Calculated properties

When Ti on Hf's site next to interstitial H in HfSiO4 (I41/amd) (charge 0, C1 symmetry, atom: the defect's H, with 1 O as neighbours) is calculated with r2SCAN, the largest eigenvalue of the on-site force-constant matrix (all other atoms held fixed) is 40.4 eV/Å², the self-force constant along the middle principal axis with the rest of the lattice frozen is 4.23 eV/Å², the on-site force constant along the softest direction (all other atoms fixed) is 1.90 eV/Å² and the ΔZPE (H − D, harmonic approximation) is 90 meV.

When the intermediate in the aqueous cleavage of the Zr-O bond of ZrF3-OZr(OH)3 (a cluster model of ZrO2) by HF with H3O⁺ (3 further explicit waters, etchant at 1 mol/L, its parts already together, a path on which the metal first binds the new group; at this point: with the bond whole and a new group other than water on the metal) is calculated with ωB97M-V/SMD//B3LYP-D4, the Wiberg bond index of the Zr–O bond to the leaving group is 0.43, the IAO charge on the central Zr atom is 1.91 e and the IAO-derived partial atomic charge on the O being displaced is -0.81 e.

We ran PBEsol on the band of the Si-O stretch of O bonded to Hf and Si (mixed with the Hf-O stretch of O bonded to Hf and Si; one mode per cell) at the reacting site after the step O-HfCl3* + H2S → O-HfCl2(SH)* + HCl (earlier: HfCl4 binds at O-H and loses Cl as HCl) on hydroxylated α-cristobalite SiO2(101) (single silanols, 4.9 OH/nm²) (cell area 1.6 nm²) (remark: not checked against measurements; the product may have lower forms) and found that its IR intensity per cell from the dynamic dipole normal to the surface is 280 km/mol.

We ran HSE06 on r2SCAN geometries on an O atom (bonded to 3 In and 1 Zn at 2.01 to 2.21 Å) in amorphous mixed oxide of indium, gallium and zinc in the atomic proportions 3:1:1 (defect-free, melt-quenched sample 5) (remark: such values missed their lab check; a learned potential made the glass) and found that its C_Q(¹⁷O) is -1.71 MHz.

We ran r2SCAN on an O atom (bonded to 1 In and 3 Zn; 3.76 Å from the defect) at interstitial H (charge -1; as a hydroxyl; nearest metals Zn at 2.3 Å, In at 2.4 Å, Zn at 2.5 Å, Zn at 2.6 Å and In at 3.1 Å) in amorphous In-Zn oxide (In:Zn = 1:2) (remark: not checked against measurements; a learned potential made the glass; it may ionize in a larger cell; metals trap two of the electrons, and in HSE06 such forms are almost never as stable as charge +1; includes a lasting rearrangement of the glass; without the cell's charged background, about 0.2 eV higher per unit of positive charge; with the core hole its sign may differ) and found that its ΔEB(O 1s, initial state) with respect to the pristine-film O average is 0.04 eV and its initial-state contribution to the O 1s binding energy shift, referenced to the same atom with no defect present is 0.21 eV.

When the reaction Te (adatom) + Si (top layer) → Te (top layer) + Si (adatom) (an adatom's exchange into the top layer) on clean Si0.75Ge0.25(001)-(2×1) with ain-plane = a_Si (ε = −1.0%) (2.36 nm² surface cell) is calculated with HSE06-D3(BJ)//r2SCAN+rVV10 (remark: not checked against measurements; a bare dimer is flat rather than buckled in some state; one random arrangement of the alloy), the highest minimum-to-saddle barrier is 2.01 eV and the barrier of the reverse reaction, largest rise from a local minimum to a saddle point is 1.15 eV.

When La/V-codoped ZrO2 in the antipolar Pbca phase, 6.25 cation% La and 6.25 cation% V (zero stress, one Zr28La2V2O64 special quasirandom structure (SQS)) is calculated with r2SCAN+rVV10, the Q_Bader(La), mean is 2.15 e, the Q_Bader(Zr), mean is 2.68 e, the Q_Bader(V), mean is 2.34 e and the Q_Bader(O), mean is -1.31 e.

We ran a mean-field microkinetic model on optB88-vdW//rev-vdW-DF2 (worse than guessing on published processes) on thermal ALD of MoSi2 by sequential MoBr4 and then SiH3N(CH3)2 exposures on Mo/Si-terminated tetragonal-phase MoSi2(110) (doses: 10 Pa for 2 s then 100 Pa for 10 s, with 5 s purges) (remark: this model missed its lab check; growth from the precursor alone may be false; saturation is unsure, as dense layers rebuild the surface; no growth of MoSi2; that may be false, as this functional puts deposition too far uphill) and found that its net GPC (Mo, 100 °C) is 0.00 atoms/nm² and its net GPC (Si, 100 °C) is 0.00 atoms/nm².